Simulation summary

Task: estimate the DFT-PBEsol result for an Er-for-Y substitution in Y2NiAs2 (#194) (1 in 12).
Answer: unit-cell parameter a 4.047 Å, lattice constant c 14.11 Å, average distance from the dopant site to its 9 nearest neighbors 2.951 Å and volume change per atom 0.033 %

Task: estimate the DFT (r2SCAN) result for a Pb-for-In substitution in Au5In (#155) (1 in 4).
Answer: unit-cell parameter a 5.088 Å, lattice constant c 14.80 Å, average distance from the dopant site to its 12 nearest neighbors 3.030 Å and volume change per atom 1.490 %